| compound | symmetry | system | theory | remark | calculated band gap [eV] | observed |
|---|---|---|---|---|---|---|
| KCrF6 | R-3, rhombohedral | - | r2SCAN+U | - | 0.83 | - |
| Ti2Pd2Cu | Cmcm, orthorhombic | no spin | r²SCAN | - | 0.00 | - |
| LiGa2V3O8 | R-3m, rhombohedral | - | HSE06 | - | 2.90 | - |
| NdTa2O6F | Imma, orthorhombic | - | HSE06 | 4f levels left out | 4.77 | - |
| aluminium orthophosphate (AlPO4) | P2_1, monoclinic | - | HSE06 | - | 7.43 | AlPO4 (phase not stated): optical gap = 8.1 eV |
| VTeS | C2/m, monoclinic | - | r2SCAN+rVV10 | - | 0.00 | - |
| AgSb2F12 | P-1 | - | HSE06 | - | 2.92 | - |
| TiVO3 | R-3, rhombohedral | - | HSE06 | - | 1.81 | - |